Co substituting for Zn (Co_Zn) in zincite (zinc(II) oxide) (charge +1, spin 2, about Cs symmetry, nucleus: Zn with 4 O at 1.96 to 2.03 Å, 3.23 Å from the atom with the most spin, mean of 2 alike) was studied in DD-PBE0 on HSE06 geometries (remark: the isotropic part lacks core polarization), where its ⁶⁷Zn Fermi contact parameter a equals -0.36 MHz and its ⁶⁷Zn dipolar hyperfine coupling T (A∥ = a_iso + 2T) equals 0.21 MHz.

Interstitial N in InGaZnO4 (P2/m) (Ga and Zn ordered in rows, charge +2, spin 1/2, about Cs symmetry, nucleus: Zn with 3 O at 1.94 to 1.96 Å, 2.99 Å from the atom with the most spin, mean of 2 alike) was studied in r²SCAN on HSE06 geometries (remark: the isotropic part lacks core polarization), where its ⁶⁷Zn Fermi contact parameter a equals 7.41 MHz and its ⁶⁷Zn dipolar hyperfine coupling T (A∥ = a_iso + 2T) equals 0.57 MHz.